Simulation summary

Q: What does r²SCAN give for the point defect Cl_Te in rock-salt tin telluride (Fm-3m) (1-in-16 replacement)?
A: The lattice parameter along the a axis is 6.365 Å, the average distance from the dopant site to its 6 nearest neighbors is 3.209 Å and the volumetric strain based on volume per atom is -0.241 %.

Task: estimate the HSE06 result for Ba2SnTe3 (C2/c).
Answer: lattice parameter along the a axis 15.31 Å, cell parameter along the b axis 6.954 Å, c-axis lattice parameter 9.663 Å, density ρ 5.282 g cm⁻³, mean nearest-neighbour distance 3.242 Å and lattice angle β of the conventional cell 108.4 degrees

Task: estimate the r²SCAN result for the point defect Br_Te (next to 3 Ba, 2 Ca and 1 Sr) in Ba2SrCaTe4 (P2/m) (1-in-16 replacement).
Answer: lattice parameter along the a axis 8.295 Å, cell parameter along the b axis 4.794 Å, c-axis lattice parameter 8.312 Å, average distance from the dopant site to its 6 nearest neighbors 3.473 Å and volumetric strain based on volume per atom -0.990 %

Q: What does r²SCAN give for the point defect Au_Zn (site 1 of 2) in alpha-zinc silicate (1-in-12 replacement)?
A: The lattice parameter along the a axis is 14.13 Å, the c-axis lattice parameter is 9.333 Å, the average distance from the dopant site to its 4 nearest neighbors is 2.204 Å and the volumetric strain based on volume per atom is 1.222 %.

Q: What does r²SCAN give for In4TeS3 (Pm)?
A: The lattice parameter along the a axis is 4.910 Å, the cell parameter along the b axis is 4.085 Å and the c-axis lattice parameter is 10.89 Å.

Q: What does r²SCAN give for the point defect Sb_Pb in PbHgSSe (P3m1) (11.1% Sb doping)?
A: The lattice parameter along the a axis is 4.322 Å, the c-axis lattice parameter is 7.058 Å, the average distance from the dopant site to its 3 nearest neighbors is 2.544 Å and the volumetric strain based on volume per atom is -0.127 %.

Q: What does GGA-PBEsol give for BaAg2VS4 (I222)?
A: The lattice parameter along the a axis is 6.445 Å, the cell parameter along the b axis is 7.007 Å, the c-axis lattice parameter is 7.962 Å, the density ρ is 4.916 g cm⁻³, the mean nearest-neighbour distance is 2.398 Å and the mean S–neighbor distance (3 nearest neighbors) is 2.468 Å.

Task: estimate the r2SCAN+D3(BJ) result for the point defect P_S (site 4 of 5) in Zr2Sn2S5Se3 (P3m1) (1-in-20 replacement).
Answer: lattice parameter along the a axis 3.731 Å, c-axis lattice parameter 23.79 Å, average distance from the dopant site to its 3 nearest neighbors 2.610 Å and volumetric strain based on volume per atom -0.537 %

Q: What does GGA-PBEsol give for Ni substituting for Mn in MnAl (P4/mmm) (25% Ni)?
A: The lattice parameter along the a axis is 2.894 Å, the c-axis lattice parameter is 2.893 Å, the average distance from the dopant site to its 12 nearest neighbors is 2.635 Å and the volumetric strain based on volume per atom is -5.110 %.

Q: What does GGA-PBEsol give for Pb substituting for Sn in Ni2AuSn (I4/mmm) (1 in 8)?
A: The lattice parameter along the a axis is 5.830 Å, the c-axis lattice parameter is 6.756 Å, the average distance from the dopant site to its 12 nearest neighbors is 2.796 Å and the volumetric strain based on volume per atom is 0.731 %.

Q: What does r²SCAN give for Mg5Y3 (Cmmm)?
A: The lattice parameter along the a axis is 7.693 Å, the cell parameter along the b axis is 10.58 Å and the c-axis lattice parameter is 5.210 Å.

Task: estimate the r²SCAN result for the point defect Pd_Mg in ilmenite magnesium titanate (1-in-8 replacement).
Answer: lattice parameter along the a axis 5.071 Å, c-axis lattice parameter 13.97 Å, average distance from the dopant site to its 6 nearest neighbors 2.187 Å and volumetric strain based on volume per atom 1.340 %

Task: estimate the r2SCAN+D3(BJ) result for Cl substituting for Se (site 2 of 5) in Ga4Al4Te3Se5 (P3m1) (1 in 20).
Answer: lattice parameter along the a axis 3.875 Å, c-axis lattice parameter 33.16 Å, average distance from the dopant site to its 3 nearest neighbors 2.713 Å and volumetric strain based on volume per atom -0.051 %

Task: estimate the r²SCAN result for the point defect Se_As (site 1 of 3) in ordered GaP0.125As0.875 (Fmm2) (1-in-21 replacement).
Answer: lattice parameter along the a axis 8.004 Å, cell parameter along the b axis 16.02 Å, c-axis lattice parameter 11.31 Å, average distance from the dopant site to its 4 nearest neighbors 2.566 Å and volumetric strain based on volume per atom 1.169 %

Q: What does r²SCAN give for the point defect Cd_In (site 2 of 3) in In5Ga2Sb7 (F222) (10% Cd doping) (remark: doubtful: the cells may differ in a second way, such as a distortion that only some of them made, so their differences needn't come from the stated change)?
A: The lattice parameter along the a axis is 3.250 Å, the cell parameter along the b axis is 8.046 Å, the c-axis lattice parameter is 56.60 Å, the average distance from the dopant site to its 6 nearest neighbors is 3.073 Å and the volumetric strain based on volume per atom is -0.037 %.

Task: estimate the HSE06 result for Zr substituting for Cd in chalcopyrite CdGeP2 (I-42d) (1 in 16).
Answer: lattice parameter along the a axis 5.766 Å, c-axis lattice parameter 10.85 Å, average distance from the dopant site to its 4 nearest neighbors 2.557 Å and volumetric strain based on volume per atom 0.263 %